Computed values

Er7Po2Si2 in Imm2, no. 44, element: F by r2SCAN (remark: 4f levels left out) -> avg. E_bind per interstitial F atom 5.88 eV, volume increase of the F-filled structure relative to the unfilled host 2.5 %, moles of F atoms taken up per mole of host formula units 2, energy above competing phases after full F insertion 71 meV atom⁻¹, avg. E_bind of F inserted into the host 5.88 eV